First-principles data

Q: What does r²SCAN on HSE06 geometries give for the calcium–aluminum complex (CaGa–AlGa) in wurtzite gallium(III) nitride (space group P6_3mc, no. 186) (charge +1, spin 1, about C1 symmetry, nucleus: Ca with 4 N at 2.19 to 2.27 Å, part of the defect, 2.27 Å from the atom with the most spin) (remark: the isotropic part lacks core polarization)?
A: The ⁴³Ca Fermi-contact hyperfine constant is -2.68 MHz and the anisotropic ⁴³Ca hyperfine constant b (A∥ = a + 2b) is 2.52 MHz.

Q: What does r²SCAN on HSE06 geometries give for the zinc–calcium complex (ZnAl–CaAl) in alpha-aluminum oxide (charge -1, spin 1/2, about C1 symmetry, nucleus: Ca with 6 O at 2.08 to 2.34 Å, part of the defect, 4.11 Å from the atom with the most spin) (remark: the isotropic part lacks core polarization)?
A: The ⁴³Ca Fermi-contact hyperfine constant is -9.39 MHz and the anisotropic ⁴³Ca hyperfine constant b (A∥ = a + 2b) is -3.39 MHz.